Computed values

cubic Ga3AlP4 [#215], point defect Si_P, chemically ordered alloy; r2SCAN meta-GGA; QTAIM charge of the Si atom with the defect in the 0 charge state: -0.58 e; QTAIM charge of the Si atom with the defect in the -1 charge state: -0.74 e